DFT results

Formula; Space group; Case; Method; Result
Al₂As₂GaSb; I4̄m2; -; PET-OMat-S (machine-learned potential); cell volume per atom 26 Å³/atom
TiSiC2; R3m; +2% biaxial strain in the (0001) plane; r2SCAN; "energy difference ΔE with respect to the unstrained lattice 11.38 meV/atom; average in-plane stress (tensile positive) 7.675 GPa"